DFT results

solid Zr(C8H8F3)2Cl2 (C8H8F3 has SMILES FC(F)(F)CC[c-]1cccc1), molecular crystal, space group C2/c, 2 formula units per primitive cell by r2SCAN-D4//rev-vdW-DF2 (remark: the same calculation in rev-vdW-DF2 missed its lab check on differences between like compounds) => static sublimation energy (no vibrations) 141.3 kJ/mol, sublimation enthalpy at 298 K (estimated as the static energy minus 2RT) 136.4 kJ/mol, D4 dispersion part of the static sublimation energy 70.5 kJ/mol
sublimation Ga2(C4H11N2)2(Me)4(s) → Ga2(C4H11N2)2(Me)4(g) (C4H11N2 has SMILES CC(C)(C)N[NH-]), molecular crystal, space group Pca21, 4 formula units per primitive cell, an ordered model of a disordered crystal by rev-vdW-DF2 (remark: this method missed its lab check on differences between like compounds; this functional's sublimation energies depend on the pseudopotentials) => static sublimation energy (no vibrations) 120.3 kJ/mol, sublimation enthalpy at 298 K (estimated as the static energy minus 2RT) 115.4 kJ/mol, energy to separate the crystal into unrelaxed molecules 123.5 kJ/mol, energy change of a free molecule on relaxing from its shape in the crystal -3.2 kJ/mol
solid Rh(C8H12)(C9H7) (C8H12 has SMILES CC1=C(C)C(C)=C1C, C9H7 has SMILES c1cc[c-]2cccc2c1), molecular crystal, space group P21, 2 formula units per primitive cell, hypothetical packing copied from the Co analogue by PBE0-D4//rev-vdW-DF2 (remark: the same calculation in rev-vdW-DF2 missed its lab check on differences between like compounds) => static sublimation energy (no vibrations) 95.0 kJ/mol, sublimation enthalpy at 298 K 89.6 kJ/mol, D4 dispersion part of the static sublimation energy 108.8 kJ/mol
solid Ru(C5Me5)(C11H11) (C11H11 has SMILES Cc1ccc(C)[c-]2cccc12), molecular crystal, space group P21/c, 4 formula units per primitive cell by r2SCAN-D4//rev-vdW-DF2 (remark: the same calculation in rev-vdW-DF2 missed its lab check on differences between like compounds) => static sublimation energy (no vibrations) 109.3 kJ/mol, sublimation enthalpy at 298 K (estimated as the static energy minus 2RT) 104.4 kJ/mol, D4 dispersion part of the static sublimation energy 76.5 kJ/mol
solid Ru(C9H12)(C6H10)(CO) (C9H12 has SMILES C1=CC2CC=CC(C1)C2, C6H10 has SMILES C=C(C)C(=C)C), molecular crystal, space group P-1, 2 formula units per primitive cell by r2SCAN+rVV10//rev-vdW-DF2 (remark: the same calculation in rev-vdW-DF2 missed its lab check on differences between like compounds) => static sublimation energy (no vibrations) 118.3 kJ/mol, sublimation enthalpy at 298 K (estimated as the static energy minus 2RT) 113.3 kJ/mol
sublimation 1/2 Mg2(iPr-amd)4(s) → MgC16H34N4(g), molecular crystal, space group C2/c, 2 formula units per primitive cell by r2SCAN-D4//rev-vdW-DF2 (remark: the same calculation in rev-vdW-DF2 missed its lab check on differences between like compounds) => static sublimation energy (no vibrations) 129.3 kJ/mol, sublimation enthalpy at 298 K (estimated as the static energy minus 2RT) 124.3 kJ/mol
solid W(C6H9N2O)2O2 (C6H9N2O has SMILES CC(C)([O-])n1cccn1), molecular crystal, space group Cc, 2 formula units per primitive cell, hypothetical packing copied from the Mo analogue by r2SCAN+rVV10//rev-vdW-DF2 (remark: the same calculation in rev-vdW-DF2 missed its lab check on differences between like compounds) => static sublimation energy (no vibrations) 173.5 kJ/mol, sublimation enthalpy at 298 K (estimated as the static energy minus 2RT) 168.5 kJ/mol
sublimation 1/2 Ga2(C7H13N2)2(Me)4(s) → GaC9H19N2(g) (C7H13N2 has SMILES CC(C)[N-]C1=NCCC1), molecular crystal, space group P21/c, 2 formula units per primitive cell, hypothetical packing copied from the Al analogue by r2SCAN+rVV10//rev-vdW-DF2 (remark: the same calculation in rev-vdW-DF2 missed its lab check on differences between like compounds) => static sublimation energy (no vibrations) 128.4 kJ/mol, sublimation enthalpy at 298 K 121.5 kJ/mol
solid C22H49N3Si3 (SMILES C[Si](C)(C)N(C(=NC1CCCCC1)N([Si](C)(C)C)[Si](C)(C)C)C1CCCCC1), molecular crystal, space group P-1, 2 formula units per primitive cell by rev-vdW-DF2 (remark: this method missed its lab check on differences between like compounds; this functional's sublimation energies depend on the pseudopotentials) => static sublimation energy (no vibrations) 142.7 kJ/mol, sublimation enthalpy at 298 K 140.1 kJ/mol, energy to separate the crystal into unrelaxed molecules 149.2 kJ/mol, energy change of a free molecule on relaxing from its shape in the crystal -6.6 kJ/mol
solid Zr(C5H5)2(CH6B)2 (CH6B has SMILES [BH3-]C), molecular crystal, space group Pna21, 4 formula units per primitive cell by PBE0-D4//rev-vdW-DF2 (remark: the same calculation in rev-vdW-DF2 missed its lab check on differences between like compounds) => static sublimation energy (no vibrations) 102.3 kJ/mol, sublimation enthalpy at 298 K (estimated as the static energy minus 2RT) 97.3 kJ/mol, D4 dispersion part of the static sublimation energy 98.4 kJ/mol
solid Pb(Me)4, molecular crystal, space group Pa-3, 8 formula units per primitive cell by r2SCAN+rVV10//rev-vdW-DF2 (remark: the same calculation in rev-vdW-DF2 missed its lab check on differences between like compounds; the crystal has an imaginary mode) => static sublimation energy (no vibrations) 57.7 kJ/mol, sublimation enthalpy at 298 K 50.2 kJ/mol
process 1/2 Ga2(NiPr2)2H4 (solid) → GaC6H16N (gas), molecular crystal, space group C2/c, 2 formula units per primitive cell, hypothetical packing copied from the Al analogue by PBE0-D4//rev-vdW-DF2 (remark: the same calculation in rev-vdW-DF2 missed its lab check on differences between like compounds) => static sublimation energy (no vibrations) 128.4 kJ/mol, sublimation enthalpy at 298 K 121.9 kJ/mol
solid Ir(C16H27)(C2H4)2 (C16H27 has SMILES Cc1c(C(C)C)c(C(C)C)[c-](C)c1C(C)C), molecular crystal, space group P21/c, 4 formula units per primitive cell, hypothetical packing copied from the Rh analogue by r2SCAN-D4//rev-vdW-DF2 (remark: the same calculation in rev-vdW-DF2 missed its lab check on differences between like compounds) => static sublimation energy (no vibrations) 102.5 kJ/mol, sublimation enthalpy at 298 K (estimated as the static energy minus 2RT) 97.5 kJ/mol, D4 dispersion part of the static sublimation energy 75.2 kJ/mol
solid Ti(C8H11)2Cl2 (C8H11 has SMILES Cc1c[c-](C)cc1C), molecular crystal, space group C2/c, 2 formula units per primitive cell by rev-vdW-DF2 (remark: this method missed its lab check on differences between like compounds; this functional's sublimation energies depend on the pseudopotentials) => static sublimation energy (no vibrations) 139.5 kJ/mol, sublimation enthalpy at 298 K (estimated as the static energy minus 2RT) 134.6 kJ/mol, energy to separate the crystal into unrelaxed molecules 153.6 kJ/mol, energy change of a free molecule on relaxing from its shape in the crystal -14.1 kJ/mol
solid W(C4H6F3O)4O (C4H6F3O has SMILES CC(C)([O-])C(F)(F)F), molecular crystal, space group C2/c, 2 formula units per primitive cell by r2SCAN+rVV10//rev-vdW-DF2 (remark: the same calculation in rev-vdW-DF2 missed its lab check on differences between like compounds) => static sublimation energy (no vibrations) 143.5 kJ/mol, sublimation enthalpy at 298 K 139.4 kJ/mol
solid Ru(C14H15)(C5Me5) (C14H15 has SMILES Cc1c2c(c(C)[c-]3cccc13)CCC2), molecular crystal, space group P-1, 2 formula units per primitive cell by rev-vdW-DF2 (remark: this method missed its lab check on differences between like compounds; this functional's sublimation energies depend on the pseudopotentials) => static sublimation energy (no vibrations) 137.2 kJ/mol, sublimation enthalpy at 298 K (estimated as the static energy minus 2RT) 132.2 kJ/mol, energy to separate the crystal into unrelaxed molecules 140.2 kJ/mol, energy change of a free molecule on relaxing from its shape in the crystal -3.0 kJ/mol
process 1/2 Re2(CO)10 (solid) → ReC5O5 (gas), molecular crystal, space group C2/c, 2 formula units per primitive cell by PBE0-D4//rev-vdW-DF2 (remark: the same calculation in rev-vdW-DF2 missed its lab check on differences between like compounds) => static sublimation energy (no vibrations) 171.2 kJ/mol, sublimation enthalpy at 298 K 165.2 kJ/mol
solid Zn(bipy)(acac)2, molecular crystal, space group P212121, 4 formula units per primitive cell by r2SCAN-D4//rev-vdW-DF2 (remark: the same calculation in rev-vdW-DF2 missed its lab check on differences between like compounds) => static sublimation energy (no vibrations) 176.0 kJ/mol, sublimation enthalpy at 298 K (estimated as the static energy minus 2RT) 171.0 kJ/mol, D4 dispersion part of the static sublimation energy 93.9 kJ/mol
solid Ca(hmds)2(tmeda), molecular crystal, space group C2/c, 2 formula units per primitive cell, hypothetical packing copied from the Sr analogue by r2SCAN+rVV10//rev-vdW-DF2 (remark: the same calculation in rev-vdW-DF2 missed its lab check on differences between like compounds) => static sublimation energy (no vibrations) 161.4 kJ/mol, sublimation enthalpy at 298 K (estimated as the static energy minus 2RT) 156.4 kJ/mol
solid Cu(C7H11N2)(C6H12) (C7H11N2 has SMILES CC([NH-])=CC1=NCCC1, C6H12 has SMILES C=CC(C)(C)C), molecular crystal, space group P212121, 4 formula units per primitive cell by rev-vdW-DF2 (remark: this method missed its lab check on differences between like compounds; this functional's sublimation energies depend on the pseudopotentials) => static sublimation energy (no vibrations) 113.2 kJ/mol, sublimation enthalpy at 298 K (estimated as the static energy minus 2RT) 108.2 kJ/mol, energy to separate the crystal into unrelaxed molecules 115.9 kJ/mol, energy change of a free molecule on relaxing from its shape in the crystal -2.7 kJ/mol
process 1/2 Nb2Cl10 (solid) → NbCl5 (gas), molecular crystal, space group P21/c, 2 formula units per primitive cell by PBE0-D4//rev-vdW-DF2 (remark: the same calculation in rev-vdW-DF2 missed its lab check on differences between like compounds) => static sublimation energy (no vibrations) 75.3 kJ/mol, sublimation enthalpy at 298 K 70.5 kJ/mol
solid Ru(C5Me5)(C5H7N2) (C5H7N2 has SMILES Cc1cc(C)[n-]n1), molecular crystal, space group P212121, 4 formula units per primitive cell by r2SCAN+rVV10//rev-vdW-DF2 (remark: the same calculation in rev-vdW-DF2 missed its lab check on differences between like compounds) => static sublimation energy (no vibrations) 127.3 kJ/mol, sublimation enthalpy at 298 K 120.7 kJ/mol
conversion 2 MoOF4 (solid) → Mo2F8O2 (gas), chain structure, space group P21/c, 8 formula units per primitive cell by PBE0-D4//rev-vdW-DF2 (remark: the same calculation in rev-vdW-DF2 missed its lab check on differences between like compounds) => static sublimation energy (no vibrations) 84.6 kJ/mol, sublimation enthalpy at 298 K 79.7 kJ/mol
sublimation Ga2(C8H14BO)2(tBu)4(s) → Ga2(C8H14BO)2(tBu)4(g) (C8H14BO has SMILES [O-]B1C2CCCC1CCC2), molecular crystal, space group P1, 1 formula unit per primitive cell by PBE0-D4//rev-vdW-DF2 (remark: the same calculation in rev-vdW-DF2 missed its lab check on differences between like compounds) => static sublimation energy (no vibrations) 147.7 kJ/mol, sublimation enthalpy at 298 K (estimated as the static energy minus 2RT) 142.8 kJ/mol, D4 dispersion part of the static sublimation energy 182.1 kJ/mol